Simulation summary

TASK run on N DB with two Si back bonds near the Si4O5N2/(001) Si interface, 4.5 Å into the amorphous Si4O5N2 from interface 2 (remark: one site in one model; shallow levels aren't counted) finished: stable charge q for EV ≤ EF ≤ EC of Si = -1 e
HSE06 run on an O vacancy near the interface of SiO2 on Si(001) (model 3), 5.6 Å into the amorphous SiO2 from interface 1, at a site bonded to 2 Si (remark: one site in one model; shallow levels aren't counted) finished: stable charge q for EV ≤ EF ≤ EC of Si = 0.00 e
HISS run on H_i close to the Si(001)–HfO2 boundary, 2.2 Å into the amorphous HfO2 from interface 1, the upper (001) face of Si against HfO2, bonded to 1 O at charge +1, bonded to 1 Hf + 1 Si at charge -1 (remark: one site in one model; shallow levels aren't counted) finished: stable charge q for EV ≤ EF ≤ EC of Si = 1 e
r2SCAN run on O interstitial near the interfaces of a HfO2/SiO2/Si(001) gate stack, 0.6 Å into the Si from interface 1, the upper (001) face of Si against SiO2, bonded to 2 Si at charge 0, bonded to 2 Si at charge -2 (remark: one site in one model; shallow levels aren't counted) finished: stable charge q for EV ≤ EF ≤ EC of Si = 0.00 e
HSE06 run on an N dangling bond (backed by two Si) with added H near the interface of Si3N4 on Si(001), 4.4 Å into the amorphous Si3N4 from interface 1 (remark: one site in one model; shallow levels aren't counted; a lower structure may be missing) finished: stable charge q for EV ≤ EF ≤ EC of Si = 0.00 e